Computed values

DFT-LDA gives Ca₄GdO(BO₃)₃ (Cm) a bulk modulus of 116 GPa.
r2SCAN+rVV10 with independent particles and r2SCAN+rVV10's gap, at long wavelengths gives α-CsCl (Pm-3m) (on the r2SCAN+rVV10 structure) a refractive index of 1.73 and a birefringence of 0.000. Experimentally, it has a refractive index of 1.642 (at 589 nm, coordination number 8).